Computed values

When Ca2Cu15Li2 in R-3m is calculated with r2SCAN, for the best-conducting or the mean polarisation, the first plasmon energy Ep (best-conducting or mean polarisation) is 7.68 eV.

When B2Mg3O6 in Pnnm is calculated with DD-r2SCANH, the calculated electronic band gap is 9.6 eV.

We ran r2SCAN+rVV10 on BiRuTe in P21/c and found that its ρ is 10.37 g/cm³, its E_hull (compound itself excluded from the hull) is -25 meV per atom and its E_coh per atom is 4.12 eV per atom.

When Cd3O9Ru2 in P-1 is calculated with DFT (r2SCAN), the formation energy per atom is -1.0 eV per atom.